With HSE06 (relaxed in HSE06), we obtain for hydrogen interstitial defect in a-In-Ga-O, In/Ga = 1/2 (model 7 (180 atoms/cell), Fermi level at E_C, reservoir ½H2) (remark: a learned potential made the glass; the activation energy is too high, to judge by measurements) a lowest formation energy plus long-range migration barrier (charge +1) of 0.41 eV.